Formula & Space group & Functional & V/N [Å3/atom] \\
\hline
tetragonal Ti$_{2}$PdSi$_{2}$ & P4/mbm & DFT-PBEsol & 14.5 \\
monoclinic Cu$_{8}$TiPt$_{2}$ & Cm & EAM (force field) & 12.3 \\